Calculated properties

formula & case & method & cleavage energy [J/m²] \\
\hline
24H-CdI$_2$ & isolated sheet, 4L & PBE+D3(BJ) & 0.22 \\